Simulation summary

We ran PBE+D3 on inverse spinel Mg2SnO4 (Imma, orthorhombic) (+3% shear strain between [010] and [001]) and found that its electron effective mass m* is 0.29 m₀.

We ran rev-vdW-DF2 on trigonal Ge2 Sc2 Te5 (P-3m1, trigonal) (+1% biaxial strain in the (11-20) plane, other dimensions held) (remark: doubtful) and found that its electron effective mass m* is 0.49 m₀.

When Cu2ScGaO4 (P-3m1) is calculated with DFT-PBEsol, the electron effective mass m* is 0.46 m₀.

When rhombohedral C2 Ca1 O6 Pb1 (R-3, rhombohedral) is calculated with DFT-PBEsol, the electron effective mass m* is 1.19 m₀.

We ran DFT-PBE on La2Ti2O7 pyrochlore (+3% biaxial strain in the (001) plane) and found that its electron effective mass m* is 0.93 m₀.

When tetragonal YLuAl2O6 (yttrium lutetium aluminum oxide) (I-42m, tetragonal) (on the lattice of LaLuAl2O6) is calculated with DFT-r2SCAN, the electron effective mass m* is 0.71 m₀.

When monoclinic Mg3Zn3Ga4N8 (magnesium zinc gallium nitride) (C2, monoclinic) (on the lattice of Mg3Zn3Al4N8) is calculated with DFT-PBEsol, the electron effective mass m* is 0.15 m₀.

When tetragonal ordered Hf0.25Zr0.75O2 (P-4m2, tetragonal) (+1.5% biaxial strain in the (001) plane) is calculated with DFT-PBEsol, the electron effective mass m* is 0.78 m₀.